* amorphous InGaZnO4, Ga atom (bonded to 4 O; 3.60 Å from the defect) at an O vacancy (charge +2; the missing O was bonded to 1 Ga and 2 Zn; nearest metals Zn at 2.3 Å, Zn at 3.0 Å, Ga at 3.4 Å, Zn at 3.5 Å and Ga at 3.6 Å): r²SCAN (remark: such values missed their lab check; a learned potential made the glass; includes a lasting rearrangement of the glass) ⁷¹Ga QCC (C_Q) 13.2 MHz, EFG asymmetry parameter η 0.07
* amorphous ternary oxide containing gallium and zinc in a mole ratio of 5 to 1, Ga atom (bonded to 5 O; to 4 O without the defect; 2.96 Å from the defect) at an O vacancy holding one H (charge -1; as H on metal; the missing O was bonded to 3 Ga; nearest metals Ga at 1.5 Å, Ga at 1.7 Å, Ga at 1.9 Å, Ga at 3.3 Å and Ga at 3.5 Å): LAK on r2SCAN geometries (remark: such values missed their lab check; a learned potential made the glass; metals trap two of the electrons, and in HSE06 such forms are almost never as stable as charge +1; the sign means little, as η is near 1) ⁷¹Ga QCC (C_Q) -21.2 MHz
* amorphous Ga₂O₃ (a-Ga₂O₃), Ga atom (bonded to 5 O; 2.79 Å from the defect) at interstitial H (charge +1; as a hydroxyl; nearest metals Ga at 2.5 Å, Ga at 2.7 Å, Ga at 2.8 Å, Ga at 2.8 Å and Ga at 2.8 Å): HSE06 on r2SCAN geometries (remark: such values missed their lab check; a learned potential made the glass) ⁷¹Ga QCC (C_Q) -16.0 MHz
* amorphous phase of In-Ga-Zn-O with 1:2:1 cation stoichiometry, Ga atom (bonded to 4 O at 1.83 to 1.88 Å) (the lower in coupling of 2 such), defect-free, melt-quenched sample 4: HSE06 on r2SCAN geometries (remark: such values missed their lab check; a learned potential made the glass) ⁷¹Ga QCC (C_Q) 11.8 MHz